Compound, System, Theory, Remark, Initial-state Zn 1s binding-energy shift (relative to its element's mean in the defect-free film) [eV], Initial-state Zn 1s binding-energy shift (relative to the same atom without the defect) [eV]
a-InZnO (In:Zn = 1:2), "Zn atom (bonded to 4 O; 2.96 Å from the defect) at an O vacancy holding two H (charge +2; as one H on metal and a hydroxyl; the missing O was bonded to 2 In and 2 Zn; nearest metals Zn at 1.9 Å, In at 2.0 Å, In at 2.3 Å, Zn at 3.0 Å and Zn at 3.5 Å)", DFT (r2SCAN), "not checked against measurements; a learned potential made the glass; without the cell's charged background, about 0.2 eV higher per unit of positive charge; with the core hole its sign may differ", 0.05, -0.12